Calculated properties

Q: What does r2SCAN+rVV10 give for KAgO (space group I4/mmm)?
A: The ΔHf is -0.9 eV atom⁻¹.

Q: What does DFT (r2SCAN) give for Sr17ScCu18P18 (space group P-3m1)?
A: The ΔHf is -0.9 eV atom⁻¹.